Simulation summary

## LaLu₃S₄ (Pm3̄m)
DFT (PBEsol) results
mean atomic volume: 20.4 Å³/atom